According to HSE06, an indium atom occupying a copper lattice site in stannite ZnCu₂SiTe₄ (I4̄2m) (1 in 8) has a theoretical largest spacing between adjacent energy levels near the Fermi level of 0.793 eV and a theoretical HOMO-LUMO energy gap ΔEHL of 0.000 eV. Experimentally, undoped ZnCu2SiTe4 (stannite, I-42m) has a band gap of 1.47 eV (300 K, direct).
According to HSE06, the (100) surface plane of tetragonal Ir₃MoTi₄ (I4/mmm) (4.4 Å film) has a D(E) averaged from about 0.2 eV below to about 0.2 eV above EF of 0.501 states/eV per atom.
According to SevenNet-0 (machine-learned potential), rhombohedral AlHf₂N (R3̄m) has a compression modulus of 154 GPa.
According to r2SCAN+D3(BJ)-ATM, a bromine atom occupying an iodine lattice site in orthorhombic Li₃ClI₂ (Imm2) (1 in 10) (remark: doubtful: it includes the strain energy of another functional's geometry) has a substitution energy E_sub of -0.6 eV.
According to v2-sregTM, a film with its surfaces parallel to the (112̄0) planes of Al₂SrH₂ (about 14 Å thick) has a D(E) averaged from about 0.2 eV below to about 0.2 eV above EF of 0.278 states/eV per atom.
According to HSE06+D3(BJ), a 2D sheet of monoclinic Hf₄S₇Se (Cm) (1 layer) has an ionization energy of 6.8 eV.
At the PET-OMat-S (machine-learned potential) level, tetragonal SnAg₂Y₂ (P4/mbm) shows a polycrystalline shear modulus in the Voigt-Reuss-Hill approximation of 25.52 GPa, a Hill-averaged Young's modulus of 68.01 GPa, a C11 of 102.2 GPa, a C12 of 54.85 GPa, a C13 of 54.85 GPa and a C33 of 80.36 GPa.
According to PET-OMat-S (machine-learned potential), the neutral nitrogen vacancy (next to 1 Ga and 3 In) in rhombohedral GaIn₃ScN₅ (R3m) (30-atom cell, from the pure elements) has a formation energy of 1.2 eV.
At the SOGGA11 level, a silver atom occupying a zinc lattice site (site 1 of 5) in hexagonal Zn₁₅Ir (P6̄m2) (1 in 45) shows a D(E) averaged from about 0.4 eV below to about 0.4 eV above EF of 0.236 states/eV per atom.
At the PET-OMat-S (machine-learned potential) level, orthorhombic Ag₃Ni₄Co (Cmmm) shows a θD from elastic constants of 324.8 K.
At the HSE06+D3 level, a 2D sheet of monoclinic Sb₄STe₅ (Cm) (3 layers) shows a theoretical Eg of 0.3 eV.
At the HSE06 level, tetragonal HgTi (P4/mmm) shows a D(E) averaged from about 0.2 eV below to about 0.2 eV above EF of 0.490 states/eV per atom, a spin polarisation of the electronic states near the Fermi level of 16.48 % and a maximum spin magnetic moment on a single atom of 1.049 μB.
According to PET-OMAD-S (machine-learned potential), the (001) surface plane of orthorhombic Tl₃ClBr₂ (Immm) (13.7 Å film) has a γ_surf of 0.1 J/m2.
According to vdW-DF-cx, monoclinic La₂CaBa₃N₄ (Pm) (remark: doubtful: it includes the strain energy of another functional's geometry) has an enthalpy of mixing ΔH_mix from the R3̄m end members Ca₂LaN₂ and Ba₂LaN₂ of 5.800 meV/atom.
According to r²SCAN, the (001) surface plane of monoclinic ZrCuF₆ (C2/m) (4.1 Å film) has an ionization energy of 9.7 eV.
According to r²SCAN, monoclinic ZnHg₂BeSeTe₃ (Pm) (remark: doubtful) has a direction-averaged hole mass mh (harmonic mean) of 0.194 m_0.
At the HSE06 level, PtPdF5 (C2/c) shows a D(E) averaged from about 0.4 eV below to about 0.4 eV above EF of 0.322 states/eV per atom.
According to LDA, a neutral Sb vacancy in B3PAsSb (Cm) (36-atom cell) has a cell spin magnetic moment of 1 μB and a maximum spin magnetic moment on a single atom of 0.386 μB.
According to GGA-PBEsol, Rb2In2Se3S (Pm) (remark: doubtful) has a direction-averaged hole mass mh (harmonic mean) of 0.632 m_0.
According to HSE06, the (001) surface plane of triclinic Ga₂Rh₄Mg₅ (P1̄) (7.5 Å film) (remark: doubtful: it includes the strain energy of another functional's geometry) has a γ_surf of 1.6 J/m2.
At the r²SCAN level, the (010) surface plane of orthorhombic Zn₆CaSr₅ (Cmmm) (8.0 Å film) shows a theoretical Eg of 0.0 eV.
According to r²SCAN, tetragonal AlPtRuTi (P4mm) has an a-axis length of 3.142 Å and a lattice parameter c of 5.852 Å.
According to r2SCAN+SOC, the (010) surface plane of monoclinic Sn₂ZnSr (P2₁/m) (9.0 Å film) (remark: doubtful: it includes the strain energy of another functional's geometry) has a γ_surf of 0.6 J/m2.
At the PBEsol+U level, a bromine atom occupying an oxygen lattice site (site 2 of 3) in n = 2 Ruddlesden–Popper Ti₂Sr₃O₇ (1 in 14) shows a theoretical largest spacing between adjacent energy levels near the Fermi level of 2.383 eV and a theoretical HOMO-LUMO energy gap ΔEHL of 0.000 eV. Experiment gives undoped Ti2Sr3O7 (layered perovskite, I4/mmm) a band gap of 3.2 eV.